With DD-PBE0 on HSE06 geometries, we obtain for the N–C complex (NSi–CSi) in Si (charge 0, spin 1/2, about C3v symmetry, nucleus: Si with 4 Si at 2.35 to 2.36 Å, 4.03 Å from the atom with the most spin, mean of 3 alike) (remark: sensitive to the k-mesh) a Voronoi spin population of the atom of 0.003 electrons. With r²SCAN on HSE06 geometries, we obtain for interstitial C next to interstitial O in 4H-SiC (P63mc) (4H polytype, charge -1, spin 1/2, about Cs symmetry, nucleus: Si with 4 C at 1.82 to 1.93 Å and 1 O at 1.93 Å, 1.82 Å from the atom with the most spin) a Voronoi spin population of the atom of 0.021 electrons.